| crystal | symmetry | method | K_0 [GPa] |
|---|---|---|---|
| Ag2CaMg | P4/mmm | r²SCAN | 52 |
| Co8Hf2NbSc | R3m | r²SCAN | 178 |
| ordered Mg0.25Hg0.5Cd0.25Se | I-42m | r²SCAN+rVV10 | 52 |
| Mg3PtSc3Si2 | P-62m | r²SCAN | 89 |
| La2Pd9Zr | P4/mmm | r²SCAN | 135 |
| Ba2ErSbO6 | Fm-3m | r²SCAN | 149 |
| MgZnTe2 | Pmc21 | r²SCAN+rVV10 | 44 |
| GaZn3Zr3 | Imm2 | r²SCAN | 114 |
| Ca2Ge3Ni4Zn | P-4m2 | r²SCAN | 106 |
| Tm2(C2O4)3·6H2O | P-1 | r²SCAN+rVV10 | 40 |
| TlFe2Se2 | Cmcm | r²SCAN | 43 |
| Ga9Y2Zr | P4/mmm | r²SCAN | 82 |
| LaNiIn3 | I4mm | r²SCAN | 74 |
| BaIn2Sb2 | R-3m | r²SCAN+rVV10 | 40 |
| Ga3Ni4Ti | P4/mmm | r²SCAN | 179 |
| SrMg4Ag5 | P4/mmm | r²SCAN | 58 |